DFT results

* Br2 Cl2 Cs2 I2 S1 (Fmmm, orthorhombic): PBEsol (remark: doubtful) orientationally averaged effective hole mass (harmonic average) 0.194 m_0